Computed values

Ta3MoSi2 (Fmm2) was studied in PBEsol, where its electronic density of states near the Fermi level (within about 0.2 eV) equals 0.789 states/eV per atom, its isotropic shear modulus μ (Hill approximation) equals 113.3 GPa, its E_VRH equals 292.4 GPa, its Drude plasma energy ħω_p averaged over directions equals 3.876 eV, its product of resistivity and electron mean free path, averaged over directions equals 11.80 10⁻¹⁶ Ω m² and its Hill-averaged Poisson ratio equals 0.291. Ni5ZnSe (P4/mmm) was studied in SevenNet-l3i5 (machine-learned potential), where its K_0 equals 144 GPa. Within HSE06, Au2CuSn (R3m) is found to have a volume of 19.1 Å3/atom. Within PET-OMat-S (machine-learned potential), MgNiCuSn (F-43m) is found to have a volume of 15.3 Å3/atom. Within r2SCAN, CsZnBiF6 (P312) (-1% biaxial strain in the (10-10) plane) (remark: without LO-TO splitting) is found to have a maximum zone-center phonon frequency (no LO-TO splitting) of 437 cm-1. KSnFI2 (P21/m) was studied in G0W0+BSE, where its refractive index at λ = 589 nm from the Bethe–Salpeter equation equals 2.389. MgCu2Sn2 (C2/m) was studied in MGGAC, where its electronic density of states near the Fermi level (within about 0.2 eV) equals 0.277 states/eV per atom. Within SevenNet-l3i5 (machine-learned potential), Sb2Al2N3P (P3m1) (remark: doubtful: it relaxed to a cell whose proportions differ from the given one's by over 8%) is found to have an elastic modulus C11 of 224.4 GPa, an elastic modulus C12 of 122.3 GPa, an elastic modulus C13 of 92.12 GPa, an elastic modulus C33 of 242.5 GPa and an elastic modulus C44 of -18.20 GPa. Within r2SCAN+rVV10, Hf2S2SeTe (P3m1) is found to have an electronic density of states near the Fermi level (within about 0.2 eV) of 0.208 states/eV per atom. HgGa7 (Fm-3m) was studied in HSE12, where its softest optical mode frequency at q = 0 (negative if unstable) equals 12.97 cm-1. Within r2SCAN, MgYNiCu (F-43m) (on the lattice of MgScNiCu) is found to have an average nearest-neighbour interatomic distance of 2.710 Å and an average nearest-neighbor distance at the 8-coordinate Y site of 2.710 Å. CsRbLi4F6 (Cmmm) was studied in r2SCAN, where its softest optical mode frequency at q = 0 (negative if unstable) equals 58.12 cm-1, its average ε_∞ equals 2.193 and its directionally averaged long-wavelength refractive index equals 1.481.